DFT results

## CdIn2GeP4(102) surface (space group I-4)
r2SCAN+rVV10 results
surface energy σ: 0.8 J/m^2

## CrSiF6(11-1) surface (space group P-1)
r2SCAN+U+rVV10 results
surface energy σ: 0.4 J/m^2

## Mo3C (space group P4/nmm)
GGA-PBEsol results
net magnetization: 0.0 μB/atom

## Li2La6Y2Si6O24(O2) (space group P-1)
r²SCAN results
formation enthalpy: -3.3 eV/atom

## NdCuO2 (space group R-3m)
optB86b-vdW results
volumetric mass density: 5.78 g/cm^3
E_compound − E_competing phases: 45 meV/atom

## CdZn3Sn4N8 (space group P-4)
r2SCAN+rVV10 results
formation enthalpy: -0.1 eV/atom

## Y2HfO5 (space group P-1)
r²SCAN results
atomic volume: 13 Å^3/atom

## Co3Ni2Al5 (space group R-3m)
r²SCAN results
volumetric mass density: 6.13 g/cm^3
E_compound − E_competing phases: 2 meV/atom
cohesive energy (E_coh): 4.74 eV/atom
total DOS at the Fermi energy: 0.25 per eV per atom

## ZrTi8O6 (space group P2/m)
r²SCAN results
net magnetization: 0.0 μB/atom

## NbSe2Br2 (space group P-1)
r2SCAN+rVV10 results
formation enthalpy: -0.9 eV/atom

## Hf5Ti4N10 (space group P2/m), interstitial He (He_i)
r²SCAN results
He binding energy (one added atom): -0.77 eV
partial atomic volume of a single added He atom: 1.5 Å3
change in total cell magnetisation on addition of one helium atom: 0.00 μ_B

## RbCdBr3 (space group Pnma)
HSE results
calculated energy gap: 2.6 eV

## CaPbW2O8 (space group I-4)
r²SCAN results
bulk modulus B_0: 79 GPa

## MoRu7(0001) surface (space group P-6m2)
the study of adsorption in the RPA (on RPBE's orbitals and structures) results
RPA energy of CO bound to a single surface atom minus that at its lowest-energy other site: -0.09 eV

## Sn7Ge15IrO44(PO4) (space group P1)
r2SCANh results
calculated energy gap: 1.9 eV

## pyrochlore Sc2Ge2O7, ion: Cu, by: interstitial, directions: 1
a search for hops corrected in HSE06 (with a learned potential, which alone relaxed some or all structures) results
HSE06-calculated migration energy E_m of Cu_i along the easiest route: 1.90 eV